An In atom (neighbours O at 2.04, 2.04, 2.14, 2.15 and 2.31 Å; nearest metal Ga at 2.84 Å; 2.7 Å from the defect) at interstitial H (charge +1; as a hydroxyl; nearest metals Ga at 2.4 Å, Ga at 2.6 Å, In at 2.7 Å, In at 2.8 Å and In at 2.8 Å) in amorphous InGaZnO4 was studied in r2SCAN ΔSCF (remark: not checked against measurements; a learned potential made the glass; without the cell's charged background, about 0.2 eV higher per unit of positive charge), where its In 3d core-level binding energy shift relative to the In average in the defect-free film equals 0.62 eV.